First-principles data

formula & space group & method & average volume per atom [Å³/atom] \\
\hline
MgZn2Ir & Fm-3m & GGA-PBEsol & 14.3 \\